Crystal & Space group & System & Theory & Result & lab value \\
\hline
Mg3Te2Se & Cmc21 & temperature: 300 & Boltzmann equation in r2SCAN+rVV10 & BTE-calculated mean phonon thermal conductivity κph at 300 K using the r²SCAN functional 7.68 W/m-K; smallest principal value of the lattice thermal conductivity tensor at 300 K from the Boltzmann transport equation with r²SCAN 6.96 W/m-K; κL,max/κL,min at 300 K (r2SCAN, BTE) 1.26; mean relative phonon linewidth at 300 K (BTE, r2SCAN) 0.83 %; off-diagonal share of the lattice thermal conductivity at 300 K from r2SCAN Boltzmann transport 1.05 % & - \\
MgHgTe2 & I-42d & temperature: 300 & Boltzmann equation in r2SCAN & BTE-calculated mean phonon thermal conductivity κph at 300 K using the r²SCAN functional 0.79 W/m-K; smallest principal value of the lattice thermal conductivity tensor at 300 K from the Boltzmann transport equation with r²SCAN 0.79 W/m-K; κL,max/κL,min at 300 K (r2SCAN, BTE) 1.01; mean relative phonon linewidth at 300 K (BTE, r2SCAN) 4.45 %; off-diagonal share of the lattice thermal conductivity at 300 K from r2SCAN Boltzmann transport 10.43 % & - \\
monoclinic SrPbO2 & P21/c & temperature: 300 & Boltzmann equation in r2SCAN+rVV10 & BTE-calculated mean phonon thermal conductivity κph at 300 K using the r²SCAN functional 2.02 W/m-K; mean relative phonon linewidth at 300 K (dispersion-corrected r2SCAN) 4.6 %; off-diagonal share of the lattice thermal conductivity at 300 K from r2SCAN Boltzmann transport 16.00 % & - \\
monoclinic BiSbTe3 & P21/m & temperature: 300 & Boltzmann equation in r2SCAN+rVV10 & BTE-calculated mean phonon thermal conductivity κph at 300 K using the r²SCAN functional 1.34 W/m-K; smallest principal value of the lattice thermal conductivity tensor at 300 K from the Boltzmann transport equation with r²SCAN 0.54 W/m-K; κL,max/κL,min at 300 K (r2SCAN, BTE) 3.46; mean relative phonon linewidth at 300 K (BTE, r2SCAN) 2.74 %; off-diagonal share of the lattice thermal conductivity at 300 K from r2SCAN Boltzmann transport 9.41 % & BiSbTe3 (R-3m): thermal conductivity = 1 W/(m K) (lattice part, p-type) \\
orthorhombic LaI2Br & Cmc21 & temperature: 300 & Boltzmann equation in r2SCAN+rVV10 & BTE-calculated mean phonon thermal conductivity κph at 300 K using the r²SCAN functional 1.14 W/m-K; κ_lat along the lowest-conductivity axis (T = 300 K, r2SCAN+rVV10) 0.396 W/m-K; κL,max/κL,min at 300 K (r2SCAN, BTE) 4.64; mean relative phonon linewidth at 300 K (dispersion-corrected r2SCAN) 2.9 %; off-diagonal share of the lattice thermal conductivity at 300 K from r2SCAN Boltzmann transport 7.66 % & - \\
orthorhombic ordered Mg0.75Cd0.25S & Pmn21 & temperature: 300 & Boltzmann equation in r2SCAN & BTE-calculated mean phonon thermal conductivity κph at 300 K using the r²SCAN functional 8.98 W/m-K; lattice thermal conductivity along the least conductive direction at 300 K (r2SCAN) 7.90 W/m-K; κL,max/κL,min at 300 K (r2SCAN, BTE) 1.23; mean relative phonon linewidth at 300 K (BTE, r2SCAN) 1.02 %; off-diagonal share of the lattice thermal conductivity at 300 K from r2SCAN Boltzmann transport 2.16 % & - \\
Ag2HgSiTe4 & I-4 & temperature: 300 & Boltzmann equation in r2SCAN+rVV10 & BTE-calculated mean phonon thermal conductivity κph at 300 K using the r²SCAN functional 0.38 W/m-K; smallest principal value of the lattice thermal conductivity tensor at 300 K from the Boltzmann transport equation with r²SCAN 0.37 W/m-K; κL,max/κL,min at 300 K (r2SCAN, BTE) 1.02; mean relative phonon linewidth at 300 K (BTE, r2SCAN) 7.96 %; off-diagonal share of the lattice thermal conductivity at 300 K from r2SCAN Boltzmann transport 28.72 % & - \\
Ag2CdGeS4 & Pmn21 & temperature: 300 & Boltzmann equation in r2SCAN & BTE-calculated mean phonon thermal conductivity κph at 300 K using the r²SCAN functional 0.76 W/m-K; smallest principal value of the lattice thermal conductivity tensor at 300 K from the Boltzmann transport equation with r²SCAN 0.62 W/m-K; κL,max/κL,min at 300 K (r2SCAN, BTE) 1.44; mean relative phonon linewidth at 300 K (BTE, r2SCAN) 4.49 %; off-diagonal share of the lattice thermal conductivity at 300 K from r2SCAN Boltzmann transport 16.93 % & - \\
SrGa4Se7 & Pc & temperature: 300 & Boltzmann equation in r2SCAN+rVV10 & BTE-calculated mean phonon thermal conductivity κph at 300 K using the r²SCAN functional 0.63 W/m-K; smallest principal value of the lattice thermal conductivity tensor at 300 K from the Boltzmann transport equation with r²SCAN 0.51 W/m-K; κL,max/κL,min at 300 K (r2SCAN, BTE) 1.70; mean relative phonon linewidth at 300 K (BTE, r2SCAN) 2.94 %; off-diagonal share of the lattice thermal conductivity at 300 K from r2SCAN Boltzmann transport 27.69 % & - \\
monoclinic HgGa4Sb4Te & Cm & temperature: 300 & Boltzmann equation in r2SCAN+rVV10 & BTE-calculated mean phonon thermal conductivity κph at 300 K using the r²SCAN functional 3.16 W/m-K; smallest principal value of the lattice thermal conductivity tensor at 300 K from the Boltzmann transport equation with r²SCAN 2.34 W/m-K; κL,max/κL,min at 300 K (r2SCAN, BTE) 1.88; mean relative phonon linewidth at 300 K (BTE, r2SCAN) 1.40 %; off-diagonal share of the lattice thermal conductivity at 300 K from r2SCAN Boltzmann transport 3.00 % & - \\
orthorhombic MgBe2Te3 & Cmc21 & temperature: 300 & Boltzmann equation in r2SCAN & BTE-calculated mean phonon thermal conductivity κph at 300 K using the r²SCAN functional 17.33 W/m-K; smallest principal value of the lattice thermal conductivity tensor at 300 K from the Boltzmann transport equation with r²SCAN 15.71 W/m-K; κL,max/κL,min at 300 K (r2SCAN, BTE) 1.20; mean phonon Γ/ω (r2SCAN, 300 K) 0.6 %; off-diagonal share of κ_lat at 300 K with the r2SCAN meta-GGA 0.45 % & - \\
tetragonal ScInS3 & I41/amd & temperature: 300, grain: 50 & Boltzmann equation in r2SCAN & BTE-calculated mean phonon thermal conductivity κph at 300 K using the r²SCAN functional 3.70 W/m-K; smallest principal value of the lattice thermal conductivity tensor at 300 K from the Boltzmann transport equation with r²SCAN 3.25 W/m-K; κL,max/κL,min at 300 K (r2SCAN, BTE) 1.21; mean relative phonon linewidth at 300 K (BTE, r2SCAN) 1.92 %; off-diagonal share of the lattice thermal conductivity at 300 K from r2SCAN Boltzmann transport 7.88 %; direction-averaged κL (r2SCAN, 300 K, 50 nm grains) 1.5 W/m-K & - \\